Computed values

With hybrid DFT (HSE06), we obtain for a pair made of a Ti-for-Zr substitution and a missing O atom in monoclinic ZrO<sub>2</sub> (charge +1, spin 1/2, on the O site with 3 Zr at a mean 2.09 Å, about C1 symmetry, nucleus: Ti with 6 O at 1.95 to 2.33 Å, part of the defect and with the most spin) (remark: transition-metal guests' couplings missed their lab check; the orbital term is left out, and may be large) a dipolar hyperfine constant T for ⁴⁷Ti (A∥ = a<sub>iso</sub> + 2T) of 16.4 MHz.